Computed values

According to r2SCAN meta-GGA, AgZrO(AsO4) [C2/c] has a heat of formation of -2.03 eV atom⁻¹.